{"compound": "MgAg3ZnGa", "space_group": "P21/m", "system": "(100) surface, 22.2 Å film", "method": "r2SCAN-L", "theoretical E_gap [eV]": 0.00}
{"compound": "ZrSnTe2S2", "system": "two-dimensional crystal", "method": "MS-B86bl", "theoretical E_gap [eV]": 0.00}
{"compound": "Ra2SrPo3", "space_group": "P-3m1", "system": "(10-10) surface, 4.4 Å film", "method": "DFT (r2SCAN)", "theoretical E_gap [eV]": 0.42}
{"compound": "InGa4NAs4", "space_group": "R3m, #160", "method": "HISS", "theoretical E_gap [eV]": 0.21}
{"compound": "RbHS", "space_group": "R3m, #160", "system": "(11-20) surface plane, 12.9 Å thick", "method": "MVS", "theoretical E_gap [eV]": 4.05}
{"compound": "TaWCo4", "space_group": "P-3m1, #164", "method": "PBEsol+DMFT", "theoretical E_gap [eV]": 0.00}
{"compound": "BaMgCu2", "space_group": "P63/mmc, #194", "system": "(10-10) surface plane, 7.8 Å thick", "method": "DFT (PBEsol)", "theoretical E_gap [eV]": 0.00}
{"compound": "Ag6Cu", "space_group": "Immm, #71", "method": "DFT (r2SCAN)", "theoretical E_gap [eV]": 0.00}
{"compound": "BaAu2GaAl", "space_group": "I-4m2", "system": "(100) surface, 4.5 Å film", "method": "r2SCAN+D3(BJ)-ATM+SOC", "theoretical E_gap [eV]": 0.00}
{"compound": "Pt4NiCu5", "system": "(100)-cut slab, thickness t ≈ 13 Å (ordered-cell indices), Ag substitution at the outermost Cu sites", "method": "DFT (PBEsol)", "theoretical E_gap [eV]": 0.00}
{"compound": "SnBiTe3", "space_group": "P-31m", "method": "mBJ", "theoretical E_gap [eV]": 0.37}
{"compound": "GeSi2", "space_group": "P21/m, #11", "method": "HISS", "theoretical E_gap [eV]": 1.28}
{"compound": "Hf2Au3", "system": "(110)-cut slab, approximately 7 Å thick, with Cu on the outermost Au sites", "method": "DFT (PBEsol)", "theoretical E_gap [eV]": 0.00}
{"compound": "TiV3C2P2", "space_group": "P3m1, #156", "system": "(11-20) surface plane, 4.6 Å thick", "method": "hybrid DFT (HSE06)", "theoretical E_gap [eV]": 0.00}
{"compound": "Sc3Rh2Al", "space_group": "P4/mmm, #123", "system": "(110) surface plane, 4.6 Å thick", "method": "HISS", "theoretical E_gap [eV]": 0.00}
{"compound": "CaZn2GaSi", "space_group": "I-4m2", "system": "(100) surface, 8.0 Å film", "method": "DFT-LDA", "theoretical E_gap [eV]": 0.00}